WMo2Te6 (P3m1), electrons
functional: r2SCAN+SOC
remark: The undoped crystal's own electrons and holes change the coefficient by 10 μV/K or more up to 10¹⁸ per cm³ at 600 K and up to 10¹⁹ at 900 K, and the second set's often at heavier doping and lower temperature too. Those values hang on the gap, and on giving electrons and holes the same relaxation time. r2SCAN usually makes a gap too narrow. HSE06 gives these bands a gap of 0.87 eV
thermoelectric power (TEP) at 600 K with doping of 1e+18 per cubic centimetre: -657 μV/K
thermoelectric power (TEP) at 600 K with doping of 1e+19 per cubic centimetre: -498 μV/K
thermoelectric power (TEP) at 600 K with doping of 1e+20 per cubic centimetre: -303 μV/K
thermoelectric power (TEP) at 600 K with doping of 1e+21 per cubic centimetre: -123 μV/K

NbRhGe (F-43m, no. 216), p-type carriers
functional: r2SCAN+SOC
remark: The undoped crystal's own electrons and holes change the coefficient by 10 μV/K or more up to 10¹⁹ per cm³ at 900 K, and the second set's often at heavier doping and lower temperature too. Those values hang on the gap, and on giving electrons and holes the same relaxation time. HSE06 gives these bands a gap of 1.33 eV
thermoelectric power (TEP) at 600 K with doping of 1e+18 per cubic centimetre: 720 μV/K
thermoelectric power (TEP) at 600 K with doping of 1e+19 per cubic centimetre: 524 μV/K
thermoelectric power (TEP) at 600 K with doping of 1e+20 per cubic centimetre: 334 μV/K
thermoelectric power (TEP) at 600 K with doping of 1e+21 per cubic centimetre: 180 μV/K

C6H6CdN4O4 (P-1, no. 2), p-type carriers
functional: HSE06+SOC
remark: The holes are so heavy that they may hop rather than move in bands, which the calculation assumes
thermoelectric power (TEP) at 600 K with doping of 1e+18 per cubic centimetre: 728 μV/K
thermoelectric power (TEP) at 600 K with doping of 1e+19 per cubic centimetre: 530 μV/K
thermoelectric power (TEP) at 600 K with doping of 1e+20 per cubic centimetre: 331 μV/K
thermoelectric power (TEP) at 600 K with doping of 1e+21 per cubic centimetre: 125 μV/K

AgScF4 (P21/c, no. 14), conduction-band electrons
functional: r2SCAN+SOC
thermoelectric power (TEP) at 600 K with doping of 1e+18 per cubic centimetre: -527 μV/K
thermoelectric power (TEP) at 600 K with doping of 1e+19 per cubic centimetre: -330 μV/K
thermoelectric power (TEP) at 600 K with doping of 1e+20 per cubic centimetre: -149 μV/K

PtSe (P42/mmc), electrons
functional: r2SCAN+SOC
remark: The undoped crystal's own electrons and holes change the coefficient by 10 μV/K or more up to 10¹⁸ per cm³ at 300 K, up to 10¹⁹ at 600 K and up to 10²⁰ at 900 K, and the second set's often at heavier doping and lower temperature too. Those values, of which some even have their sign reversed, hang on the gap, and on giving electrons and holes the same relaxation time. r2SCAN usually makes a gap too narrow. HSE06 gives these bands a gap of 1.07 eV
thermoelectric power (TEP) at 600 K with doping of 1e+18 per cubic centimetre: 36 μV/K
thermoelectric power (TEP) at 600 K with doping of 1e+19 per cubic centimetre: -115 μV/K
thermoelectric power (TEP) at 600 K with doping of 1e+20 per cubic centimetre: -160 μV/K
thermoelectric power (TEP) at 600 K with doping of 1e+21 per cubic centimetre: -68 μV/K

NbP (I41md, no. 109), p-type carriers
functional: HSE06+SOC
thermoelectric power (TEP) at 600 K with doping of 1e+18 per cubic centimetre: -10 μV/K
thermoelectric power (TEP) at 600 K with doping of 1e+19 per cubic centimetre: -5 μV/K
thermoelectric power (TEP) at 600 K with doping of 1e+20 per cubic centimetre: 36 μV/K
thermoelectric power (TEP) at 600 K with doping of 1e+21 per cubic centimetre: 55 μV/K

Ca2ZnSbN (P4/mmm, no. 123), conduction-band electrons
functional: r2SCAN+SOC
remark: The undoped crystal's own electrons and holes change the coefficient by 10 μV/K or more up to 10²⁰ per cm³ at 300 K, up to 10²⁰ at 600 K and up to 10²¹ at 900 K, and the second set's often at heavier doping and lower temperature too. Those values, of which some even have their sign reversed, hang on the overlap, and on giving electrons and holes the same relaxation time. r2SCAN can close a real gap. HSE06 gives these bands no gap
thermoelectric power (TEP) at 600 K with doping of 1e+18 per cubic centimetre: 24 μV/K
thermoelectric power (TEP) at 600 K with doping of 1e+19 per cubic centimetre: 24 μV/K
thermoelectric power (TEP) at 600 K with doping of 1e+20 per cubic centimetre: 21 μV/K
thermoelectric power (TEP) at 600 K with doping of 1e+21 per cubic centimetre: -38 μV/K

CuMo2SbO8 (C2/c), electrons
functional: r2SCAN+SOC
remark: The undoped crystal's own electrons and holes change the coefficient by 10 μV/K or more up to 10¹⁸ per cm³ at 600 K and up to 10²⁰ at 900 K, and the second set's often at heavier doping and lower temperature too. Those values hang on the gap, and on giving electrons and holes the same relaxation time. r2SCAN usually makes a gap too narrow. HSE06 gives these bands a gap of 1.51 eV
thermoelectric power (TEP) at 600 K with doping of 1e+18 per cubic centimetre: -594 μV/K
thermoelectric power (TEP) at 600 K with doping of 1e+19 per cubic centimetre: -542 μV/K
thermoelectric power (TEP) at 600 K with doping of 1e+20 per cubic centimetre: -349 μV/K
thermoelectric power (TEP) at 600 K with doping of 1e+21 per cubic centimetre: -162 μV/K

ZnC2S2O6F6 (R-3, no. 148), p-type carriers
functional: HSE06+SOC
thermoelectric power (TEP) at 600 K with doping of 1e+18 per cubic centimetre: 793 μV/K
thermoelectric power (TEP) at 600 K with doping of 1e+19 per cubic centimetre: 595 μV/K
thermoelectric power (TEP) at 600 K with doping of 1e+20 per cubic centimetre: 396 μV/K
thermoelectric power (TEP) at 600 K with doping of 1e+21 per cubic centimetre: 196 μV/K

AgIn3Se5 (P1, no. 1), p-type carriers
functional: HSE06+SOC
thermoelectric power (TEP) at 600 K with doping of 1e+18 per cubic centimetre: 596 μV/K
thermoelectric power (TEP) at 600 K with doping of 1e+19 per cubic centimetre: 401 μV/K
thermoelectric power (TEP) at 600 K with doping of 1e+20 per cubic centimetre: 226 μV/K
thermoelectric power (TEP) at 600 K with doping of 1e+21 per cubic centimetre: 96 μV/K

Mg2CdZn2S5 (I-4m2, no. 119), p-type carriers
functional: r2SCAN+SOC
thermoelectric power (TEP) at 600 K with doping of 1e+18 per cubic centimetre: 729 μV/K
thermoelectric power (TEP) at 600 K with doping of 1e+19 per cubic centimetre: 530 μV/K
thermoelectric power (TEP) at 600 K with doping of 1e+20 per cubic centimetre: 334 μV/K
thermoelectric power (TEP) at 600 K with doping of 1e+21 per cubic centimetre: 151 μV/K

ZnIn2SnAs4 (I-42m, no. 121), p-type carriers
functional: r2SCAN+SOC
remark: The undoped crystal's own electrons and holes change the coefficient by 10 μV/K or more up to 10¹⁸ per cm³ at 300 K, up to 10¹⁹ at 600 K and up to 10¹⁹ at 900 K, and the second set's often at heavier doping and lower temperature too. Those values, of which some even have their sign reversed, hang on the gap, and on giving electrons and holes the same relaxation time. r2SCAN usually makes a gap too narrow. HSE06 gives these bands a gap of 0.49 eV
thermoelectric power (TEP) at 600 K with doping of 1e+18 per cubic centimetre: -43 μV/K
thermoelectric power (TEP) at 600 K with doping of 1e+19 per cubic centimetre: 302 μV/K
thermoelectric power (TEP) at 600 K with doping of 1e+20 per cubic centimetre: 186 μV/K
thermoelectric power (TEP) at 600 K with doping of 1e+21 per cubic centimetre: 76 μV/K

normal spinel Li2ZnCl4, p-type carriers
functional: HSE06+SOC
thermoelectric power (TEP) at 600 K with doping of 1e+18 per cubic centimetre: 791 μV/K
thermoelectric power (TEP) at 600 K with doping of 1e+19 per cubic centimetre: 593 μV/K
thermoelectric power (TEP) at 600 K with doping of 1e+20 per cubic centimetre: 395 μV/K
thermoelectric power (TEP) at 600 K with doping of 1e+21 per cubic centimetre: 200 μV/K

Cu2ZnSiSe4 (I-4), electrons
functional: r2SCAN+SOC
thermoelectric power (TEP) at 600 K with doping of 1e+18 per cubic centimetre: -335 μV/K
thermoelectric power (TEP) at 600 K with doping of 1e+19 per cubic centimetre: -157 μV/K
thermoelectric power (TEP) at 600 K with doping of 1e+20 per cubic centimetre: -77 μV/K

BaTe2 (Pnma), holes
functional: r2SCAN+SOC
remark: The undoped crystal's own electrons and holes change the coefficient by 10 μV/K or more up to 10¹⁸ per cm³ at 600 K and up to 10¹⁹ at 900 K, and the second set's often at heavier doping and lower temperature too. Those values, of which some even have their sign reversed, hang on the gap, and on giving electrons and holes the same relaxation time. r2SCAN usually makes a gap too narrow. HSE06 gives these bands a gap of 0.76 eV
thermoelectric power (TEP) at 600 K with doping of 1e+18 per cubic centimetre: 296 μV/K
thermoelectric power (TEP) at 600 K with doping of 1e+19 per cubic centimetre: 441 μV/K
thermoelectric power (TEP) at 600 K with doping of 1e+20 per cubic centimetre: 253 μV/K
thermoelectric power (TEP) at 600 K with doping of 1e+21 per cubic centimetre: 79 μV/K

Y4Al2O9 (P21/c, no. 14), conduction-band electrons
functional: r2SCAN+SOC
thermoelectric power (TEP) at 600 K with doping of 1e+18 per cubic centimetre: -496 μV/K
thermoelectric power (TEP) at 600 K with doping of 1e+19 per cubic centimetre: -300 μV/K
thermoelectric power (TEP) at 600 K with doping of 1e+20 per cubic centimetre: -127 μV/K

Ag2PtF6 (R-3, no. 148), p-type carriers
functional: HSE06+SOC
remark: The holes are so heavy that they may hop rather than move in bands, which the calculation assumes
thermoelectric power (TEP) at 600 K with doping of 1e+18 per cubic centimetre: 904 μV/K
thermoelectric power (TEP) at 600 K with doping of 1e+19 per cubic centimetre: 706 μV/K
thermoelectric power (TEP) at 600 K with doping of 1e+20 per cubic centimetre: 507 μV/K
thermoelectric power (TEP) at 600 K with doping of 1e+21 per cubic centimetre: 309 μV/K

ordered HgTe0.75Se0.25 (Pmn21, no. 31), conduction-band electrons
functional: r2SCAN+SOC
remark: The undoped crystal's own electrons and holes change the coefficient by 10 μV/K or more up to 10¹⁸ per cm³ at 300 K, up to 10¹⁹ at 600 K and up to 10¹⁹ at 900 K, and the second set's often at heavier doping and lower temperature too. Those values hang on the gap, and on giving electrons and holes the same relaxation time. r2SCAN usually makes a gap too narrow. HSE06 gives these bands no gap
thermoelectric power (TEP) at 600 K with doping of 1e+18 per cubic centimetre: -75 μV/K
thermoelectric power (TEP) at 600 K with doping of 1e+19 per cubic centimetre: -95 μV/K
thermoelectric power (TEP) at 600 K with doping of 1e+20 per cubic centimetre: -44 μV/K

BaSrZn2O2Te2 (P3m1), holes
functional: r2SCAN+SOC
thermoelectric power (TEP) at 600 K with doping of 1e+18 per cubic centimetre: 525 μV/K
thermoelectric power (TEP) at 600 K with doping of 1e+19 per cubic centimetre: 329 μV/K
thermoelectric power (TEP) at 600 K with doping of 1e+20 per cubic centimetre: 149 μV/K
thermoelectric power (TEP) at 600 K with doping of 1e+21 per cubic centimetre: 47 μV/K

Li2GeO3 (Cmc21), electrons
functional: r2SCAN+SOC
thermoelectric power (TEP) at 600 K with doping of 1e+18 per cubic centimetre: -504 μV/K
thermoelectric power (TEP) at 600 K with doping of 1e+19 per cubic centimetre: -308 μV/K
thermoelectric power (TEP) at 600 K with doping of 1e+20 per cubic centimetre: -132 μV/K

Ca2NBr (R-3m, no. 166), p-type carriers
functional: HSE06+SOC
remark: The holes are so heavy that they may hop rather than move in bands, which the calculation assumes
thermoelectric power (TEP) at 600 K with doping of 1e+18 per cubic centimetre: 908 μV/K
thermoelectric power (TEP) at 600 K with doping of 1e+19 per cubic centimetre: 710 μV/K
thermoelectric power (TEP) at 600 K with doping of 1e+20 per cubic centimetre: 512 μV/K
thermoelectric power (TEP) at 600 K with doping of 1e+21 per cubic centimetre: 313 μV/K

CaCu2P2 (I4/mmm, no. 139), conduction-band electrons
functional: r2SCAN+SOC
remark: The undoped crystal's own electrons and holes change the coefficient by 10 μV/K or more up to 10²¹ per cm³ at 300 K, up to 10²¹ at 600 K and up to 10²¹ at 900 K, and the second set's often at heavier doping and lower temperature too. Those values hang on the overlap, and on giving electrons and holes the same relaxation time. r2SCAN can close a real gap
thermoelectric power (TEP) at 600 K with doping of 1e+18 per cubic centimetre: -19 μV/K
thermoelectric power (TEP) at 600 K with doping of 1e+19 per cubic centimetre: -19 μV/K
thermoelectric power (TEP) at 600 K with doping of 1e+20 per cubic centimetre: -20 μV/K
thermoelectric power (TEP) at 600 K with doping of 1e+21 per cubic centimetre: -31 μV/K

CaCl2·2H2O (Pbcn, no. 60), p-type carriers
functional: r2SCAN+SOC
thermoelectric power (TEP) at 600 K with doping of 1e+18 per cubic centimetre: 819 μV/K
thermoelectric power (TEP) at 600 K with doping of 1e+19 per cubic centimetre: 620 μV/K
thermoelectric power (TEP) at 600 K with doping of 1e+20 per cubic centimetre: 422 μV/K
thermoelectric power (TEP) at 600 K with doping of 1e+21 per cubic centimetre: 220 μV/K

Sr(BH4)2 (Pbcn, no. 60), p-type carriers
functional: HSE06+SOC
thermoelectric power (TEP) at 600 K with doping of 1e+18 per cubic centimetre: 682 μV/K
thermoelectric power (TEP) at 600 K with doping of 1e+19 per cubic centimetre: 485 μV/K
thermoelectric power (TEP) at 600 K with doping of 1e+20 per cubic centimetre: 294 μV/K
thermoelectric power (TEP) at 600 K with doping of 1e+21 per cubic centimetre: 134 μV/K